Calculations on CrTa4NbGe6 (P2/m, monoclinic) with HSE06 yield a formation energy from the elements of 0.0 eV per atom.

Calculations on PbSnBeSe3 (P21/m, monoclinic) with optB86b-vdW (remark: doubtful: it includes the strain energy of another functional's geometry) yield a formation energy from the elements of -0.5 eV per atom.

Calculations on Ca2ScCu4Ge3 (P-4m2, tetragonal) with MACE-MPA-0 (machine-learned potential) yield a formation energy from the elements of -0.4 eV per atom.

Calculations on MgTaIr2 (P4/mmm, tetragonal) with PBEsol+SOC yield a formation energy from the elements of -0.5 eV per atom.

Calculations on Mg2ZnHgTe4 (Amm2, orthorhombic) with r2SCAN yield a formation energy from the elements of -0.7 eV per atom.

Calculations on SnSTe (R-3m, rhombohedral) with LAK (remark: doubtful: it includes the strain energy of another functional's geometry) yield a formation energy from the elements of -0.1 eV per atom.

Calculations on LaPtSbO6 (P-31c) with SevenNet-0 (machine-learned potential) yield a formation energy from the elements of -1.8 eV per atom.

Calculations on Al4GaN5 (I-4m2, tetragonal) with PET-OMAD-S+D3(BJ) (machine-learned potential) yield a formation energy from the elements of -1.4 eV per atom.

With BEEF-vdW, we obtain for TaO2 (R-3m, rhombohedral) (remark: doubtful: it relaxed to a cell whose proportions differ from the given one's by over 8%) a formation energy from the elements of -2.3 eV per atom.

Calculations on CoGe (P63/mmc, hexagonal) (wurtzite-type initial configuration) with PBEsol yield a formation energy from the elements of 0.2 eV per atom.

Calculations on MgHgSi2As4 (Aem2, orthorhombic) with PET-OMAD-S (machine-learned potential) yield a formation energy from the elements of -0.1 eV per atom.

With OFR2, we obtain for Nb3TiSi2Sn2 (P-3m1, trigonal) (ordered P-3m1 structure with 20% unlike-atom pairs) (remark: doubtful: it includes the strain energy of another functional's geometry) a formation energy from the elements of -0.3 eV per atom.

Calculations on AgFe4MnSe8 (F-43m, cubic) with SCAN+rVV10 (remark: not the ground state; doubtful: it includes the strain energy of another functional's geometry) yield a formation energy from the elements of -0.3 eV per atom.

Calculations on GeSn8C3 (P3m1, trigonal) with PBEsol yield a formation energy from the elements of 0.5 eV per atom.

Calculations on Mg3Au4Ga (P4/mmm, tetragonal) with MACE-MPA-0 (machine-learned potential) yield a formation energy from the elements of -0.5 eV per atom.

With PET-OMat-S (machine-learned potential), we obtain for Zr3Te2Se (R32) a formation energy from the elements of -1.0 eV per atom.